DFT results

Q: What does PBEsol give for tetragonal SrCa2Ga (P4mm)?
A: The K_0 is 23 GPa.

Q: What does PBEsol give for tetragonal Zr4C3N (P4/mmm) (remark: doubtful: two programs disagree under PBEsol)?
A: The K_0 is 245 GPa.

Task: estimate the PET-MAD-S 1.6 (machine-learned potential) result for monoclinic Be2Zn2SeTe3 (Cm).
Answer: K_0 54 GPa

Task: estimate the PET-OMat-S (machine-learned potential) result for Ge4S2SeTe (C2/m).
Answer: K_0 59 GPa

Task: estimate the N12 result for orthorhombic FrCs3I4 (Cmmm).
Answer: K_0 8 GPa

Task: estimate the PBEsol result for tetragonal IrAgCu6 (P4/mmm).
Answer: K_0 179 GPa

Task: estimate the PET-MAD-S 1.6 (machine-learned potential) result for MoSiN2 (P3m1).
Answer: K_0 326 GPa

Task: estimate the HSEsol result for YScGa (P4/nmm).
Answer: K_0 70 GPa

Q: What does PBEsol give for tetragonal ordered HgS0.75Se0.25 (I4/mmm)?
A: The K_0 is 79 GPa.

Q: What does r2SCAN give for EuRhSi (P4/nmm)?
A: The K_0 is 60 GPa.

Q: What does PBEsol give for monoclinic SbSAt (P2_1/m)?
A: The K_0 is 13 GPa.

Task: estimate the PBEsol result for rhombohedral HgCdSTe (R3m).
Answer: K_0 48 GPa

Task: estimate the SevenNet-l3i5+D3(BJ) (machine-learned potential) result for rhombohedral HgZnSeTe (R3m).
Answer: K_0 49 GPa

Q: What does PET-OMat-S (machine-learned potential) give for Cd4ZnS4Se (R3m)?
A: The K_0 is 54 GPa.

Q: What does PBEsol give for Nb2H (C2/m)?
A: The K_0 is 196 GPa.

Q: What does PBEsol give for cubic Ca6SnPbNF (F-43m)?
A: The K_0 is 48 GPa.